diamond cubic Si (space group Fd-3m), selenium on a lattice site adjacent to gold on a lattice site (Se$_{Si}$–Au$_{Si}$), charge +2, spin 1/2, about Cs symmetry, nucleus: Au with 3 Si at 2.41 to 2.43 Å and 1 Se at 2.71 Å, part of the defect, 2.41 Å from the atom with the most spin | PBEsol on HSE06 geometries (remark: transition-metal guests' couplings missed their lab check) | isotropic hyperfine parameter a for ¹⁹⁷Au: -14.1 MHz | dipolar part T of the ¹⁹⁷Au hyperfine coupling (A∥ = a$_{iso}$ + 2T): 14.2 MHz